Calculated properties

crystal; system; functional; remark; log10 of the net rate per site in s⁻¹, ignoring competing reactions (150 °C); log10 of the net rate per site in s⁻¹, ignoring competing reactions (250 °C); log10 of the net rate per site in s⁻¹, ignoring competing reactions (350 °C); log10 of the net rate per site in s⁻¹, ignoring competing reactions (450 °C)
amorphous SiO2 surface bearing 4.1 OH groups per nm²; "reaction BuNH2 → C4H10N* + H* (by N-H scission, opening one of the surface's Si-O bonds; BuNH2 = butylamine), cell footprint 1.45 nm², gas pressure set to 10 Pa"; transition-state theory on r2SCAN+rVV10; "this method missed its lab check on sticking probabilities; one patch of a glass that a learned potential made; the product can fall back, so it assumes a further step that takes 1 s; the slab has a lower form; with estimated vibrations"; -8.7; -9.0; -9.9; -10.6